Calculated properties

| Crystal | System | Functional | Remark | ¹⁷O quadrupole coupling C_Q (eQV_zz/h) [MHz] |
|---|---|---|---|---|
| amorphous InGaZnO4 cooled from the melt at 3 K/ps | O atom (bonded to 1 In and 2 Ga; to 1 In, 2 Ga and 1 Zn without the defect; 2.42 Å from the defect) at an O vacancy (charge 0; the missing O was bonded to 1 In and 2 Ga; nearest metals Ga at 1.7 Å, In at 1.9 Å, Ga at 2.4 Å, In at 3.3 Å and Ga at 3.4 Å) | LAK on r2SCAN geometries | such values missed their lab check; a learned potential made the glass | 3.65 |